{"compound": "WMo2STe4Se", "space_group": "Cm", "method": "rev-vdW-DF2", "energy of mixing from WMo2SSe5 and WMo2STe5 in the Cm structure [meV/atom]": 6.816}